Computed values

Si + I⁻ dissociation channel of gas-phase SiI⁻ / ωB97M-V//ωB97X-D3(BJ) (remark: not checked against measurements) / 0 K dissociation energy: 1.48 eV